DFT results

When silver at the hafnium position (Ag_{Hf}) in monoclinic HfO2 (overall spin moment 1 μB when the defect charge is 0, 0 μB when it is -1) is calculated with DD-r2SCAN + one-dimensional multiphonon theory with HSE06 coupling (remark: one charge is never the lowest (negative U); the host also self-traps holes; from an extrapolated curve; other routes probably dominate; such values missed their lab check badly, and real capture can be far faster), the direct multiphonon capture cross-section at 300 K (hole capture at charge -1) is 7.4e-15 cm².

We ran B3LYP-D4/C-PCM on the second intermediate in the aqueous cleavage of the Hf-O bond of Hf(OH)3-OZr(OH)3 (a cluster model of doped or mixed HfO2) by H3PO4 (3 further explicit waters, etchant at 1 mol/L, a path on which the metal first binds the new group; at this point: with the bond whole and a new group other than water on the metal) and found that its Hf-O distance (bond to the leaving group) is 2.194 Å.

We ran HSE06 on r2SCAN+rVV10 geometries on Sn-alloyed BaTiO3 perovskite with 6 Sn on the Ti sublattice per 8 formula units (one SQS realization, zero-stress geometry, s.g. P4mm) (remark: not checked against measurements) and found that its calculated band gap is 3.57 eV.

We ran transition-state theory on optB88-vdW//r2SCAN+rVV10 on the reaction O-H* + MoCl5 → O-MoCl4* + HCl at a full inhibitor layer of pivalic acid (bound by tBuCOOH + OH* → C5H9O2* + H2O; 3.6 per nm²), less one molecule per cell, on amorphous Al2O3 with 7.2 OH per 100 Å² of surface (1.11 nm² periodic slab, gas held at 10 Pa) (remark: not checked against measurements; from a constrained structure, not a true saddle; one patch of a glass that a learned potential made; the slab has a lower form; the true top may be higher; with estimated vibrations) and found that its log10 of the net rate per site in s⁻¹, ignoring competing reactions (250 °C) is -4.1, its log10 of the net rate per site in s⁻¹, ignoring competing reactions (400 °C) is -3.8 and its log10 of the net rate per site in s⁻¹, ignoring competing reactions (550 °C) is -3.5.

We ran optB86b-vdW on a sliding α-In2Se3 vdW bilayer (outer cation planes fourfold coordinated, initial stacking AbBcA BaCcB, final stacking AbBcA CbAaC) (ε_biaxial = +4%, registry given bottom first, anions in caps) (remark: the same calculation in r2SCAN+rVV10 missed its lab check; rough, as the gap is nearly or fully closed; sensitive to the choice of valence shells) and found that its width of a shear domain wall (Frenkel-Kontorova model) is 2.62 nm.

When the O atom (of those within 4 Å) whose 1s level changes most at an O vacancy (charge 0) in InGaZnO4 (amorphous) is calculated with LAK on r2SCAN geometries (remark: such values missed their lab check; a learned potential made the glass; some sites may ionize in a larger cell; some sites include a lasting rearrangement of the glass), the size of the quadrupole coupling C_Q of ¹⁷O (mean over the 6 sites where it's bonded to 2 In and 1 Ga) is 3.91 MHz, the size of the quadrupole coupling C_Q of ¹⁷O (mean over the 8 sites where it's bonded to 2 In, 1 Ga and 1 Zn) is 2.93 MHz, the size of the quadrupole coupling C_Q of ¹⁷O (mean over the 3 sites where it's bonded to 2 In and 2 Zn) is 2.51 MHz, the size of the quadrupole coupling C_Q of ¹⁷O (mean over the 3 sites where it's bonded to 3 In and 1 Ga) is 2.50 MHz, the size of the quadrupole coupling C_Q of ¹⁷O (mean over the 4 sites where it's bonded to 1 In and 2 Ga) is 4.80 MHz and the size of the quadrupole coupling C_Q of ¹⁷O (mean over the 7 sites where it's bonded to 1 In, 1 Ga and 1 Zn) is 4.43 MHz.

We ran ωB97M-V//ωB97X-D3(BJ) on the gas-phase dissociation ZnMe2(OMe2)⁺ → ZnMe2⁺ + Me2O (remark: not checked against measurements) and found that its dissociation energy at 0 K is 1.32 eV.

We ran r2SCAN with semicore states on an O atom (bonded to 1 In, 1 Ga and 1 Zn at 1.84 to 2.20 Å) in amorphous phase of In-Ga-Zn-O with 3:1:1 cation stoichiometry (melt-quench model no. 3, without defects) (remark: such values missed their lab check; a learned potential made the glass) and found that its quadrupole coupling C_Q of ¹⁷O is -3.15 MHz.

We ran binary-encounter-Bethe (BEB) theory on Hartree-Fock orbitals with an ωB97M-V threshold on gaseous Si(SiH3)F (name: fluoro(silyl)silicon) (remark: not checked against measurements) and found that its peak total electron-impact ionization cross section is 8.61 Å² and its electron energy at the peak of the ionization cross section is 64 eV.

When the gas-phase dissociation BCl3(OH2) → BCl3 + H2O is calculated with PBE0-D3(BJ)//ωB97X-D3(BJ) (remark: not checked against measurements), the bond dissociation energy at 0 K is 0.22 eV.

When V_MoV_Al in Mo-Al compound Mo3Al (space group Pm-3n, no. 223) is calculated with GGA-PBEsol (remark: the same calculation in r2SCAN missed its lab check on diffusion in compounds; a lower path may exist), the migration barrier is 1.56 eV and the activation energy of diffusion, formation plus migration (stoichiometric crystal at 300 °C) is 8.01 eV.

When atomic sulfur on clean p(2×2)-reconstructed Si(100) with asymmetric dimers (θ = 0.85 nm⁻²) is calculated with ωB97M-V//r2SCAN+rVV10 (remark: the same calculation in r2SCAN+rVV10 missed its lab check), the adsorption energy (negative if bound) is -4.90 eV.